First-principles data

ordered CdSe$_{0.5}$Te$_{0.5}$ (010) surface (Pmn2$_1$), d$_{slab}$ = 8.9 Å | DFT-r2SCAN | electron affinity χ 4.0 eV
ordered Sr$_{0.8}$Ca$_{0.2}$S (100) surface (I4/mmm), d$_{slab}$ = 6.3 Å | DFT-PBEsol | electron affinity χ 2.5 eV
LaS$_3$Y (010) surface (P2$_1$/m), d$_{slab}$ = 11.9 Å | DFT-HSE06 | electron affinity χ 3.5 eV
Te2Se (P63mc), sheet, 1 layer | r²SCAN+D4 (remark: doubtful) | electron affinity χ 4.9 eV
F$_7$SrTa (010) surface (P2$_1$/m), d$_{slab}$ = 3.6 Å | DFT-HSE06 | electron affinity χ 2.1 eV
Cl$_2$F$_2$Fr$_2$Hg (001) surface (I4/mmm), d$_{slab}$ = 8.0 Å | DFT-PBEsol | electron affinity χ 2.9 eV
La$_2$Se$_3$ (110) surface (P2$_1$/m), d$_{slab}$ = 11.3 Å | HISS | electron affinity χ 4.1 eV
AlGa$_3$P$_3$Sb (11$\bar{2}$0) surface (R3m), d$_{slab}$ = 6.0 Å | r²SCAN+D4 | electron affinity χ 4.9 eV
Ge$_3$O$_4$ (010) surface (Pbam), d$_{slab}$ = 8.4 Å | DFT-HSE06 | electron affinity χ 3.5 eV
BiSe$_3$Sn (010) surface (P2$_1$/m), d$_{slab}$ = 8.1 Å | MS1 | electron affinity χ 4.0 eV
Cu$_2$InLaO$_4$ (11$\bar{2}$0) surface (P$\bar{3}$m1), d$_{slab}$ = 9.0 Å | r²SCAN+rVV10 | electron affinity χ 3.2 eV
Al$_2$Ge$_2$O$_8$Sr (11$\bar{2}$0) surface (P$\bar{3}$), d$_{slab}$ = 8.0 Å | r²SCAN+D3(BJ)-ATM | electron affinity χ 3.7 eV
GaInSSe (Cm), isolated sheet, 2-layer | HSE06@PBE (remark: doubtful) | electron affinity χ 3.5 eV
MgCN2 (R-3m), (11-20) surface, 6.5 Å film | DFT (LDA) | electron affinity χ 2.4 eV
F$_6$KU (11$\bar{2}$0) surface (R$\bar{3}$), d$_{slab}$ = 3.8 Å | HISS | electron affinity χ 3.8 eV
ordered Ge$_{0.8}$Si$_{0.2}$ (100) surface (C2/m), film thickness: 11.5 Å, termination: H | HSE06@PBE | electron affinity χ 3.3 eV
cubic O$_2$Zn (001) surface, d$_{slab}$ = 9.8 Å | DFT-r2SCAN | electron affinity χ 3.0 eV
BaFMgP (100) surface (P4/nmm), d$_{slab}$ = 8.6 Å | DFT-HSE06 | electron affinity χ 2.1 eV
HgK$_2$Te$_2$ (010) surface (C2/m), d$_{slab}$ = 3.5 Å | DFT (LDA) | electron affinity χ 3.1 eV
U2N2Te (I4/mmm, No. 139), (101) facet, 3.7 Å thick film | DFT-HSE06 (remark: doubtful) | electron affinity χ 1.8 eV
Sn5S6 (C2/m), (010) surface, 16.9 Å film | optB86b-vdW | electron affinity χ 4.7 eV
ordered Ga$_{0.8}$Al$_{0.2}$Sb (100) surface (I$\bar{4}$), d$_{slab}$ = 9.7 Å | DFT-r2SCAN | electron affinity χ 4.2 eV
LiC$_2$HO$_2$ (010) surface (P$\bar{1}$), d$_{slab}$ = 9.4 Å | DFT-r2SCAN | electron affinity χ 3.1 eV
HfS2, sheet | DFT-HSE06 | electron affinity χ 5.1 eV
RhLiRb2Br6 (P-3m1, No. 164), (10-10) facet, 12.6 Å thick film | TM | electron affinity χ 3.5 eV
Cl$_4$CuLi$_3$ (11$\bar{2}$0) surface (R3m), d$_{slab}$ = 3.8 Å | r²SCAN+D3(BJ) | electron affinity χ 2.2 eV
pyrite-type O$_2$Pb (001) surface (Pa$\bar{3}$), d$_{slab}$ = 10.8 Å | HLE17 | electron affinity χ 9.0 eV
Ag2SO3 (P21/c), (001) surface, 4.7 Å film | mTASK | electron affinity χ 1.7 eV
OPoTh (P4/nmm), isolated sheet, 1 layer thick | optPBE-vdW | electron affinity χ 4.5 eV
CdHg2Zn2Se5 (Imm2), (010) surface, 4.2 Å film | DFT-PBEsol | electron affinity χ 4.0 eV
BrSbSr$_2$ (11$\bar{2}$0) surface (R$\bar{3}$m), d$_{slab}$ = 11.9 Å | DFT (LDA) | electron affinity χ 3.3 eV
CsRbAuP (Ama2), (010) surface, 19.0 Å film | DFT-r2SCAN | electron affinity χ 1.9 eV